Simulation summary

Crystal; Case; Theory; Remark; +4/+3 ionization level above the VBM of bixbyite In₂O₃ [eV]
W on In's site with added H near the interface of amorphous Al2O3 on bixbyite In2O3(001); 6.6 Å into the bixbyite In2O3 from interface 1; HSE06; "one site in one model; the passivant doesn't stay bonded at the defect; an unsure charge correction; this method missed its lab check"; 2.48